According to r²SCAN, As₄CdGa₂Sn [I4̄] has a B0 of 63 GPa.